| crystal | system | method | remark | result |
|---|---|---|---|---|
| P21/c monoclinic phase of ZrO$_{2}$ with N dopants at 3.12% of anion sites and charge-neutralizing O vacancies at 1.56% of sites | Zr$_{32}$O$_{61}$N$_{2}$ supercell in its lowest-energy orientation, clamped to the -2% biaxially strained (001) plane of the polar phase | r2SCAN+rVV10 | - | average AIM (Bader) charge of Zr 2.66 e; average AIM (Bader) charge of N -1.71 e; average AIM (Bader) charge of O -1.34 e |
| m-ZrO$_{2}$ (P21/c) | pinned to the (001) surface mesh of the polar phase at +3% biaxial strain, own lowest-energy film orientation | r2SCAN+rVV10 | - | average AIM (Bader) charge of Zr 2.68 e; average AIM (Bader) charge of O -1.34 e |
| monoclinic HfO$_{2}$ (space group P21/c) with zirconium at a cation fraction of 25% filling one adjacent cation plane after another, the planes being normal to the polar phase's a axis | supercell of Hf$_{24}$Zr$_{8}$O$_{64}$, σ$_{ij}$ = 0 for all components | r2SCAN+rVV10 | - | average AIM (Bader) charge of Zr 2.69 e; average AIM (Bader) charge of Hf 2.72 e; average AIM (Bader) charge of O -1.36 e |
| tetragonal (P42/nmc) ZrO2 with Se on 1.56% of the anion sites | stress-free, Zr32O63Se cell | r2SCAN+rVV10 | the tetragonal cell is distorted, and is tetragonal only on average | average AIM (Bader) charge of Zr 2.68 e; average AIM (Bader) charge of O -1.35 e; average AIM (Bader) charge of Se -1.05 e |
| vacancy-compensated N-doped tetragonal ZrO$_{2}$ (P42/nmc), with N on 3.12% of anion sites and vacancies on 1.56% of O sites | supercell of Zr$_{32}$O$_{61}$N$_{2}$, σ$_{ij}$ = 0 for all components | r2SCAN+rVV10 | - | average AIM (Bader) charge of Zr 2.68 e; average AIM (Bader) charge of O -1.35 e; average AIM (Bader) charge of N -1.74 e |
| Zr-doped antipolar orthorhombic HfO$_{2}$ (Pbca, 75% cation substitution, dopants filling neighboring cation planes one after another, planes normal to the polar-phase b axis) | supercell of Zr$_{24}$Hf$_{8}$O$_{64}$, σ$_{ij}$ = 0 for all components | r2SCAN+rVV10 | - | average AIM (Bader) charge of Zr 2.69 e; average AIM (Bader) charge of Hf 2.73 e; average AIM (Bader) charge of O -1.35 e |
| monoclinic (P21/c) ZrO2 with S on 3.12% of the anion sites | supercell of Zr$_{32}$O$_{62}$S$_{2}$, σ$_{ij}$ = 0 for all components | r2SCAN+rVV10 | - | average AIM (Bader) charge of Zr 2.67 e; average AIM (Bader) charge of O -1.34 e; average AIM (Bader) charge of S -1.13 e |
| orthorhombic Pca2₁ HfO$_{2}$ with Zr on 50% of cation sites, the dopants ordered in consecutive neighbouring cation planes perpendicular to the polar phase's a axis | supercell of Hf$_{16}$Zr$_{16}$O$_{64}$, σ$_{ij}$ = 0 for all components | r2SCAN+rVV10 | - | average AIM (Bader) charge of Zr 2.69 e; average AIM (Bader) charge of Hf 2.73 e; average AIM (Bader) charge of O -1.36 e |